DD-r²SCAN run on monoclinic HfO2 (space group P21/c), Lu on Hf's site, net spin 1 μB at charge 0 and 0 μB at charge -1 (remark: the same atoms are lower as another defect; the host also self-traps holes; from an extrapolated curve; such barriers missed their lab check, and real ones can be far lower) finished: hole capture barrier Eb (classical, CCD, initial charge state q = -1) = 0.00 eV, hole capture barrier from Marcus theory (initial charge state -1) = 0.01 eV